Calculated properties

## interstitial O near the Ge(001)/Al2O3 interface, 0.5 Å into the Ge from interface 2, the lower (001) face of Ge against Al2O3, bonded to 3 Ge at charge 0, bonded to 1 Al + 2 Ge at charge -2
HISS results
remark: one site in one model; one charge is only metastable; includes a wider rearrangement of the stack; the defect moves or rebonds away from this site; not converged with the cell's size; its depth differs with its charge; the same calculation in HSE06 missed its lab check
E(0/-2) − EV, with EV of Ge: 1.21 eV
E(-1/-2) − EV, with EV of Ge: 1.33 eV

## GeO2/Ge(001) interface with a nearby oxygen vacancy, 0.4 Å into the amorphous GeO2 from interface 1
TASK results
remark: one site in one model; one charge is only metastable; the same calculation in HSE06 missed its lab check
E(+2/+1) − EV, with EV of Ge: -0.45 eV
E(+2/0) − EV, with EV of Ge: -0.55 eV
E(+1/0) − EV, with EV of Ge: -0.66 eV
E(0/-1) − EV, with EV of Ge: 1.13 eV
E(0/-2) − EV, with EV of Ge: 0.85 eV

## a Si vacancy near the interface of pseudomorphic Ge on Si(001), 7.5 Å into the Si from interface 1, at a site bonded to 4 Si
DFT-HSE06 results
remark: one site in one model; one charge is only metastable; this method missed its lab check
E(0/-1) − EV, with EV of Ge: -0.21 eV
depth of the (0/-1) transition level below the Ge conduction band edge: 0.66 eV
E(0/-1) − EV, with EV of Si: 0.75 eV
depth of the (0/-1) transition level below the Si conduction band edge: 0.38 eV
E(-1/-2) − EV, with EV of Ge: -0.10 eV
depth of the (-1/-2) transition level below the Ge conduction band edge: 0.54 eV

## germanium vacancy close to the Ge(001)/HfO2 interface, 7.5 Å into the Ge from interface 1, the upper (001) face of Ge against HfO2, at a site bonded to 4 Ge
HISS results
remark: one site in one model; one charge is only metastable; includes a wider rearrangement of the stack; a nearby site is lower; a lower state of another sort isn't counted; the same calculation in HSE06 missed its lab check
E(+1/0) − EV, with EV of Ge: -0.08 eV